Calculated properties

* Ba2Co3N2 (#64): r²SCAN separation of the two highest valence bands in the VBM spin channel 0.25 eV